* L10 CoPt, +4.5% equibiaxial strain in (001), other strain components zero: PBEsol mean NN distance 2.684 angstrom, minimum first-shell distance around Pt 2.684 angstrom, distance from platinum to the furthest atom in its first coordination sphere 2.776 angstrom
* SrLaF5 in C2/c, on the lattice of SrYF5: r²SCAN mean NN distance 2.372 angstrom, mean bond length between the La site and its 8 nearest neighbours 2.359 angstrom